Calculated properties

transition-state theory on optB88-vdW//r2SCAN+rVV10 (no better than guessing on published processes) gives the initial uptake of tetrakis(dimethylamido)hafnium after the inhibitor (dimethylamino)trimethylsilane (100 Pa; a layer with a one-molecule gap in each cell wherever it stays) on bare W(110) versus 4H-SiC(0001), with one H on each top Si atom (at 10 Pa precursor) (remark: r2SCAN+rVV10 missed its lab check on sticking probabilities; first steps on ideal surfaces, not a film's selectivity; this approach missed its lab check on selectivity; uptake on H-terminated SiC is rough; uptake on W(110) may be too high) a log10 of the uptake rate on W(110) over that on H-terminated SiC (150 °C) of 12.3, a log10 of the uptake rate on W(110) over that on H-terminated SiC (250 °C) of 11.8 and a log10 of the uptake rate on W(110) over that on H-terminated SiC (350 °C) of 11.3.